{"compound": "wurtzite AlN with Mg on 25% of the cation sites and Ta on 12.5% of the cation sites", "system": "(0001) film at 0% biaxial strain, one quasi-random Al30Mg12Ta6N48 cell, lowest unconstrained path found for polarization reversal in 48 formula units", "method": "GGA-PBEsol", "remark": "not checked against measurements", "ferroelectric switching barrier [meV per formula unit]": 59.5}
{"compound": "wurtzite Al0.83Sc0.17N with La on 2.08% of the cation sites", "system": "stress-free, one quasi-random Al39Sc8LaN48 cell, lowest unconstrained path found for polarization reversal in 48 formula units", "method": "r²SCAN", "remark": "not checked against measurements", "ferroelectric switching barrier [meV per formula unit]": 69.2}
{"compound": "wurtzite-type AlN with gadolinium substituted on 4.17% of the cation sites", "system": "zero stress, single Al46Gd2N48 SQS, homogeneous polarization switching via the nonpolar h-BN-like phase", "method": "r2SCAN+rVV10", "remark": "not checked against measurements", "ferroelectric switching barrier [meV per formula unit]": 235.3, "energy difference between the reversed and initial states at fixed dopant positions [meV per formula unit]": 0.0}
{"compound": "polar orthorhombic (Pca21) HfO2 with Mg on 3.12% of the cation sites and compensating vacancies on 1.56% of the O sites", "system": "(111) film under -3% biaxial strain, one quasirandom Hf31MgO63 supercell, lowest of the unconstrained polarization-reversal paths found, 32 f.u. reversed", "method": "GGA-PBEsol", "remark": "not checked against measurements; the path passes a structure below both polar states", "ferroelectric switching barrier [meV per formula unit]": 23.2}
{"compound": "Ti,C-codoped wurtzite Al0.67Sc0.33N with 2.08% of the cation sites occupied by Ti and 2.08% of the anion sites by C", "system": "zero pressure, single Al31Sc16TiCN47 SQS realization, lowest switching path found with all atoms free to move independently, 48 f.u.", "method": "r2SCAN+rVV10", "remark": "not checked against measurements", "ferroelectric switching barrier [meV per formula unit]": 60.1}
{"compound": "wurtzite ZnO with Mg on 50% of the cation sites, with the dopants filling whole columns along c", "system": "stress-free, Zn24Mg24O48 cell, lowest unconstrained path found for polarization reversal in 48 formula units", "method": "LDA", "remark": "not checked against measurements; its saddle is one of uniform reversal", "ferroelectric switching barrier [meV per formula unit]": 38.5}
{"compound": "wurtzite-type AlN with indium substituted on 16.7% of the cation sites", "system": "ε = -3% (biaxial), (0001) film, Al40In8N48 SQS supercell, collective wurtzite-to-wurtzite inversion via the layered-hexagonal geometry", "method": "LDA", "remark": "not checked against measurements", "ferroelectric switching barrier [meV per formula unit]": 716.9, "energy difference between the reversed and initial states at fixed dopant positions [meV per formula unit]": 0.4, "Ps = ΔP/2 along the c axis [μC/cm²]": 147.2}
{"compound": "wurtzite GaN with Be on 6.25% of the cation sites and compensating vacancies on 2.08% of the N sites", "system": "stress-free, one quasi-random Ga45Be3N47 cell, lowest unconstrained path found for polarization reversal in 48 formula units", "method": "LDA", "remark": "not checked against measurements", "ferroelectric switching barrier [meV per formula unit]": 113.4}